Simulation summary

compound	space group	case	functional	remark	highest zone-center phonon [cm-1]
ZrRuNiZn	Pmmm	-	GGA-PBEsol	without LO-TO splitting	245
orthorhombic LaScO3	Pnma	+0.8% biaxial strain in the (001) plane	r²SCAN	without LO-TO splitting	659
CaAg2Se2	P-3m1	-	r²SCAN	without LO-TO splitting	192
VPdNi	P-6m2	-	GGA-PBEsol	without LO-TO splitting	275
K2TlCl3	Immm	biaxially strained by +1% in the (100) plane	HSE	without LO-TO splitting	134
stannite Cu2HgSnSe4	I-42m	-	PET-OMat-S (machine-learned potential)	without LO-TO splitting	213
Sb2Se	P4/nmm	-	r²SCAN+D3(BJ)	without LO-TO splitting	161
Ba2AgSb	R3m	-	PET-MAD-S 1.6+D3(BJ) (machine-learned potential)	without LO-TO splitting	118